DFT results

cyclic CCCH2CH2CCCH2CH2 adsorbed on the Ir(211) surface by RPBE//rev-vdW-DF2 (remark: the same calculation in rev-vdW-DF2 missed its lab check) => formation energy (against CH4(g) and H2(g)) 9.64 eV
As2Se3 in the amorphous state, reaction As-As + H2O → As-OH + H-As of one molecule with one As-As bond, at one 2.48 Å bond picked as typical, with the attacked As bonded to 2 Se and 1 As, and the leaving As to 2 Se and 1 As at angles of 87° and 88° to the bond by r2SCAN+rVV10 (remark: this method missed its lab check on reaction energies; a learned potential made the glass) => reaction energy (from the free gas and the empty glass, negative if favourable) 0.89 eV
gaseous Mo(CF3)F5, name: pentafluoro(trifluoromethyl)molybdenum by ωB97M-V without VV10//ωB97X-D3(BJ) => dipole moment 0.09 D
antipolar o-ZrO2 (Pbca) with 18.8% Er cation substitution compensated by 4.69% vacancies on the O sublattice, no applied stress, one SQS realization with cell contents Zr26Er6O61 by r2SCAN+rVV10 (remark: the antipolar phase is strongly distorted; a more distorted form of the stress-free antipolar phase is lower) => volume per cation site 34.49 Å³
RhAl [Pm-3m], interstitial F, under 1 bar each of HF and H2, if no compound forms by r2SCAN+rVV10 on rescaled r2SCAN geometries (remark: not checked against measurements) => log10 of the solubility in F atoms per host atom (100 °C) -53.2, log10 of the solubility in F atoms per host atom (400 °C) -31.5, log10 of the solubility in F atoms per host atom (800 °C) -21.3
H/ML-MoS2 at 5.7 H per nm², 1.40 nm² surface cell by r2SCAN+rVV10 (remark: this coverage is unstable against its neighbours, or a lower structure was missed) => highest occupied level of the slab (relative to vacuum) -4.26 eV, lowest unoccupied level of the slab (relative to vacuum) -4.07 eV
wurtzite GaN (11-20) slab model (space group P63mc, 10 cation layers, no substrate), adsorbate density 3 HF/29 Å² on each face by one-shot HSE06 on r2SCAN+rVV10 orbitals and geometries (remark: not checked against measurements; some molecules are loosely bound and turn easily; sensitive to the arrangement of H; the k-mesh can miss a band edge) => electron affinity (from the bulk band edge, face with the higher vacuum level) 5.15 eV, electron affinity (from the bulk band edge, face with the lower vacuum level) 3.89 eV
the gas-phase dissociative ionization e⁻ + BCl3(NH3) → BCl3⁺ + NH3 + 2 e⁻ by B2GP-PLYP-D3(BJ)//ωB97X-D3(BJ) (remark: not checked against measurements) => thermochemical threshold energy at 0 K 12.37 eV
SiH3(OH) adsorbed on α-cristobalite SiO2(101) with 4.9 single silanols per nm², coverage 0.61 per nm², intact by ωB97M-V//r2SCAN+rVV10 (remark: the same calculation in r2SCAN+rVV10 missed its lab check) => adsorption energy (negative if bound) -0.68 eV
reaction cyclo[CH(Si)CHCHCHCH]* → (Cp)* + Si* on Si-terminated IrSi(011) (axes b < a < c) by rev-vdW-DF2 => Si-C distance in the transition state (breaking bond) 2.67 Å, magnitude of the transition state's imaginary frequency (rigid slab) 201 cm-1, net Bader charge on the adsorbate in the transition state -0.08 e, zero-point correction to the forward barrier -0.06 eV
titanium monocarbide [Fm-3m], nickel diffusing by the vacancy mechanism, substitutional on the C site, paired with a C vacancy, chemical potentials limited by the elemental phases or spontaneous vacancy formation, competing compounds neglected by PBEsol on r2SCAN geometries (remark: the same calculation in r2SCAN missed its lab check; diffusion in real samples may be far faster) => activation energy of diffusion with equilibrium vacancies (Ti-rich) 2.08 eV, activation energy of diffusion with equilibrium vacancies (C-rich) 2.75 eV
an isolated pair of neutral As and Tc atoms, lowest electronic state found, relative to the separate atoms by scalar-relativistic ωB97M-V (remark: not checked against measurements) => interaction energy (0.3 Å apart) 8912.9 eV, interaction energy (0.35 Å apart) 5960.5 eV, interaction energy (0.4 Å apart) 4140.7 eV, interaction energy (0.45 Å apart) 2998.8 eV, interaction energy (0.5 Å apart) 2173.7 eV, interaction energy (0.6 Å apart) 1144.9 eV
an isolated pair of neutral He and Lu atoms, lowest electronic state found, head-on collision, by centre-of-mass energy by scalar-relativistic MP2 (remark: not checked against measurements) => distance of closest approach (at 3000 eV) 0.181 Å
HCN surface species on a RuAl(100) slab with aluminum termination by detailed balance with unit sticking on r2SCAN+rVV10//rev-vdW-DF2 (remark: the same calculation in rev-vdW-DF2 missed its lab check on binding energies) => log10 of the desorption rate constant in s⁻¹ (200 °C) 0.3, log10 of the desorption rate constant in s⁻¹ (300 °C) 3.3, log10 of the desorption rate constant in s⁻¹ (400 °C) 5.3
beta-silicon nitride, complex formed by carbon substituting for silicon and aluminum substituting for silicon, charge 0, spin 1/2, about C1 symmetry, nucleus: N with 2 Si at 1.72 Å, with the most spin by hybrid DFT (HSE06) => net p spin on the atom (in its PAW sphere) 0.494 electrons
BF3(a) → BF2(a) + F(a) on the Mo(110) facet by r2SCAN+rVV10//rev-vdW-DF2 (remark: the same calculation in rev-vdW-DF2 missed its lab check) => activation barrier from the adsorbed reactant 0.39 eV, energy of the transition state relative to the gas-phase reactant -0.50 eV